Calculated properties

| Compound | Symmetry | System | Functional | Result |
|---|---|---|---|---|
| titanium cobalt germanide TiCoGe | No. 189 | (0001) plane strained biaxially by +3.6% | rVV10 | net magnetic moment μ 0.22 Bohr magnetons per atom |
| barium strontium germanide BaSrGe | No. 216 | - | r²SCAN | polycrystalline Poisson's ratio ν (Hill average) 0.275; polycrystalline longitudinal elastic wave velocity vl 3.301 km s⁻¹; transverse elastic wave velocity in the polycrystal 1.840 km s⁻¹; θD^el 177.6 K |